Computed values

We ran HSE06 on the point defect S<sub>N</sub> in wurtzite aluminium nitride (charge state 0, total spin 1/2, point group approx. Cs) and found that its net spin magnetization summed over all Al sites is 0.64 electrons, its net spin magnetization summed over all N sites is 0.36 electrons and its net spin magnetization summed over all S sites is 0.00 electrons.